Calculated properties

With r2SCAN meta-GGA, we obtain for LiCu2O2 (space group Pnma) a net magnetic moment μ of 0.0 Bohr magnetons per atom.
With r2SCAN meta-GGA, we obtain for K2NiF4-type calcium orthogermanate a net magnetic moment μ of 0.0 Bohr magnetons per atom.
Calculations on SrAu2In2 (space group P4/nmm) with r2SCAN meta-GGA yield a net magnetic moment μ of 0.0 Bohr magnetons per atom.
With r2SCAN meta-GGA, we obtain for BST50 (space group P4/mmm) a net magnetic moment μ of 0.0 Bohr magnetons per atom.
With r2SCAN meta-GGA, we obtain for ThRhGa (space group P-62m) a net magnetic moment μ of 0.0 Bohr magnetons per atom.
Calculations on CaBe15Se8S8 (space group Fmm2) with r2SCANh yield a net magnetic moment μ of 0.0 Bohr magnetons per atom.
Calculations on Cd4Se3S (space group P-43m) with r2SCAN+rVV10 yield a net magnetic moment μ of 0.0 Bohr magnetons per atom.
With r2SCAN+rVV10, we obtain for ilmenite TiSnO3 a net magnetic moment μ of 0.0 Bohr magnetons per atom.
Calculations on LaSc4Au5 (space group P4/mmm) with r2SCAN+rVV10 yield a net magnetic moment μ of 0.0 Bohr magnetons per atom.
Calculations on WRu7 (space group Fm-3m) with r2SCAN meta-GGA yield a net magnetic moment μ of 0.0 Bohr magnetons per atom.
Calculations on Zn2TaN3 (space group Cmc21) with HSE06+D3 yield a net magnetic moment μ of 0.0 Bohr magnetons per atom.
Calculations on Ge3Se2S (space group C2/m) with r2SCAN meta-GGA yield a net magnetic moment μ of 0.0 Bohr magnetons per atom.
With r2SCAN meta-GGA, we obtain for Hf2AuAl3 (space group R-3m) a net magnetic moment μ of 0.1 Bohr magnetons per atom.
Calculations on cadmium diarsenide (space group I4122) with HSE06+D3 yield a net magnetic moment μ of 0.0 Bohr magnetons per atom.
With r2SCAN+rVV10, we obtain for Ca3PbSe4 (space group R-3m) a net magnetic moment μ of 0.0 Bohr magnetons per atom.
Calculations on Ce3Si4 (space group Immm) with r2SCAN meta-GGA yield a net magnetic moment μ of 0.3 Bohr magnetons per atom.